| crystal | symmetry | system | functional | remark | result |
|---|---|---|---|---|---|
| Cu2MgTiSe4 | #121 | hole transport | HSE06+SOC | - | absolute Seebeck coefficient S(T = 600 K) at doping level N = 1e+18 cm⁻³ 767 μV/K; absolute Seebeck coefficient S(T = 600 K) at doping level N = 1e+19 cm⁻³ 569 μV/K; absolute Seebeck coefficient S(T = 600 K) at doping level N = 1e+20 cm⁻³ 372 μV/K; absolute Seebeck coefficient S(T = 600 K) at doping level N = 1e+21 cm⁻³ 184 μV/K |
| NbRhSn | #216 | electron transport | r2SCAN+SOC | The undoped crystal's own electrons and holes change the coefficient by 10 μV/K or more up to 10¹⁸ per cm³ at 900 K, and the second set's often at heavier doping and lower temperature too. Those values hang on the gap, and on giving electrons and holes the same relaxation time. HSE06 gives these bands a gap of 1.28 eV | peak τ-scaled power factor σS²/τ at room temperature 8.0 ×10¹⁰ W/(m K² s); peak τ-scaled power factor σS²/τ at 600 K 22 ×10¹⁰ W/(m K² s); peak τ-scaled power factor σS²/τ at 900 K 39 ×10¹⁰ W/(m K² s) |
| LiBeN | #14 | hole transport | r2SCAN+SOC | - | absolute Seebeck coefficient S(T = 600 K) at doping level N = 1e+18 cm⁻³ 736 μV/K; absolute Seebeck coefficient S(T = 600 K) at doping level N = 1e+19 cm⁻³ 537 μV/K; absolute Seebeck coefficient S(T = 600 K) at doping level N = 1e+20 cm⁻³ 340 μV/K; absolute Seebeck coefficient S(T = 600 K) at doping level N = 1e+21 cm⁻³ 152 μV/K |
| ZrF4 | #14 | - | DFT-r2SCAN | - | static k value 10.3 |